Nb2CrRh9 (space group P4/mmm) by DFT-r2SCAN -> Cr NQCC (absolute value) 2.68 MHz, maximum chromium nuclear quadrupole resonance (NQR) frequency 1.34 MHz
ScPdGa5 (space group P4/mmm) by DFT-r2SCAN -> Pd NQCC (absolute value) 4.71 MHz, maximum palladium nuclear quadrupole resonance (NQR) frequency 1.41 MHz